First-principles data

Formula, Symmetry, Case, Theory, Volume [Å³/atom]
MgYAu₂, No. 225, -, r2SCAN, 20.5
Zr2In, P63/mmc, -, MACE-MPA-0 (machine-learned potential), 22.4
ScHfZnGa, No. 99, -, PET-OMat-S (machine-learned potential), 18.5
CdAlSbSe, No. 160, -1.2% equibiaxial strain in (0001), r2SCAN, 28.6
2H-YCuO₂, No. 194, +1% equibiaxial strain in (0001), PBEsol, 15.3
NbMo₂Al₉, No. 69, -, PBEsol, 15.1
Li₂Ba₂PAs, No. 187, -, SCAN+rVV10, 26.1
BaZn2BiP, F222, -, r2SCAN, 24.5
InGaSe₂Te, No. 8, -1.5% equibiaxial strain in (001), r2SCAN+D3(BJ), 27.3
B₃P₂Sb, No. 44, -, MS-B86bl, 13.6
SrMgAg₂Zn₂, No. 164, -, PET-OMAD-S (machine-learned potential), 21.0
TaVWRu, No. 99, -, PBEsol, 14.9
RbTaSCl₄, No. 5, -, PBEsol, 27.6
ScCu₄Zn, No. 216, -, r2SCAN+rVV10, 13.3
Rb₂BiSbO₄, No. 5, +3% uniaxial strain parallel to [100], r2SCAN, 21.3
Cu₅In, No. 187, -, r2SCAN, 13.6
GePb₅C₂, No. 160, -, optPBE-vdW, 26.7
Sc₈Li₃Mg, No. 8, -, r2SCAN, 23.1
BeZnO2, I-42d, -, r2SCAN-L, 9.1
GaAl₂P₃, No. 71, -, HSE06, 16.3
ordered Ga₀.₂Al₀.₈As, No. 82, -, r2SCAN, 22.9
Cd₃In₃Bi₃SeS₂, No. 8, -, PET-OMat-S (machine-learned potential), 34.0
Mo₃Cr₅, No. 123, -, PET-OMat-S (machine-learned potential), 13.2
Mg₂CaBN₃, No. 194, -, LAK, 14.6
MgAu₂SnTe₄, No. 82, -, rev-vdW-DF2, 33.2
In₄Al₂PSb₅, No. 156, +1.5% equibiaxial strain in (0001), PET-OMat-S (machine-learned potential), 33.4
gallium antimonide-I, -, -, LDA, 27.8
HfZrSn2Se4Te4, C2/m, -, rVV10, 29.2
GaAlB₂As₄, No. 38, -, HISS+SOC, 17.7
YPdAl₅, No. 123, -, r2SCAN+rVV10, 18.1
Mg₂PtAg, No. 123, -, r2SCAN-L, 17.0
CdHg₂Be₂Te₅, No. 160, -, PBEsol, 29.2